Li on Ga's site next to S on N's site in wurtzite GaN (space group P63mc) (charge +1, spin 1, about Cs symmetry, nucleus: Ga with 4 N at 1.92 to 1.98 Å, 1.98 Å from the atom with the most spin, mean of 2 alike) was studied in hybrid DFT (HSE06) (remark: the isotropic part lacks core polarization), where its isotropic hyperfine parameter a(⁶⁹Ga) equals -49.7 MHz and its axial hyperfine coupling constant b of ⁶⁹Ga (with A∥ = a + 2b) equals 2.16 MHz.